Calculated properties

| Compound | Space group | Case | Functional | Remark | Result |
|---|---|---|---|---|---|
| MgCoAs | Pnma | (110) surface, 5.0 Å film | r2SCAN+rVV10 | - | density of states within about 0.2 eV of the Fermi level 0.249 states/eV per atom; spin polarisation near the Fermi level -53.35 %; largest spin moment on one atom 1.626 μB |
| MgNb2Ir2(100) surface | P4/mbm, tetragonal | 15.3 Å thick layer | r2SCAN+SOC | - | density of states within about 0.2 eV of the Fermi level 0.824 states/eV per atom |
| NbAu2Zn3 | P4/mmm | (101) surface, 11.1 Å film | r²SCAN | - | density of states within about 0.2 eV of the Fermi level 0.501 states/eV per atom |
| TiCoGe(10-10) surface | P6_3mc, hexagonal | 6.9 Å thick layer | GGA-PBEsol | - | density of states within about 0.2 eV of the Fermi level 1.237 states/eV per atom |
| Ag4Al3 | Immm | - | GGA-PBEsol | - | density of states within about 0.2 eV of the Fermi level 0.285 states/eV per atom |
| PdCo3SiGe3(010) surface | Cm, monoclinic | 5.4 Å thick layer | HSE12s | - | density of states within about 0.2 eV of the Fermi level 0.277 states/eV per atom |
| IrB3(11-20) surface | P6_3/mmc, hexagonal | 4.4 Å thick layer | r2SCAN+SOC | - | density of states within about 0.2 eV of the Fermi level 0.438 states/eV per atom |
| WMo3Ru4 | P-6m2 | (11-20) surface, 5.5 Å film | r2SCAN+SOC | - | density of states within about 0.2 eV of the Fermi level 1.026 states/eV per atom |
| RuWO5 | Pmma | (100) surface, 9.6 Å film | HSE | - | density of states within about 0.2 eV of the Fermi level 0.192 states/eV per atom |
| HfSbTe4 | C2/m | sheet, 2 layers | DFT-LDA | - | density of states within about 0.2 eV of the Fermi level 0.419 states/eV per atom |
| CaNbIr2Al(100) surface | I-4m2, tetragonal | 8.3 Å thick layer | r2SCAN+rVV10 | - | density of states within about 0.2 eV of the Fermi level 0.733 states/eV per atom |
| Pd2Te2SeS | P3m1, trigonal | - | HSE06+D3(BJ) | - | density of states within about 0.2 eV of the Fermi level 0.298 states/eV per atom |
| NbIr3 | P6_3/mmc, hexagonal | - | r²SCAN | - | density of states within about 0.2 eV of the Fermi level 0.355 states/eV per atom |
| CrCuAl | P4/nmm | (001) surface, 8.4 Å film | r2SCAN+rVV10 | - | density of states within about 0.2 eV of the Fermi level 0.545 states/eV per atom |
| WSnS3Se(110) surface | Imm2, orthorhombic | 5.1 Å thick layer | r²SCAN | doubtful | density of states within about 0.2 eV of the Fermi level 0.344 states/eV per atom |
| ZrIn2(001) surface | I4_1/amd, tetragonal | 13.6 Å thick layer | GGA-PBEsol | - | density of states within about 0.2 eV of the Fermi level 0.402 states/eV per atom |